First-principles data

SCAN gives the (100) surface of GeSiO4 (Cmmm) (15.2 Å film) an E_vac − E_CBM of 4.91 eV. BLYP predicts that a Ge2PdPt(010) slab (Pmc2_1) (6.1 Å film) has an average DOS within approximately ±0.2 eV of the Fermi level of 0.476 states/eV per atom. PET-OMAD-S (machine-learned potential) gives Ba2BiSbZn (Ima2) a B_0 of 30 GPa. PBE+D3(BJ) gives a two-dimensional crystal of CuO2Sn (P4mm) (3 layers) a cleavage energy of 0.44 J m-2.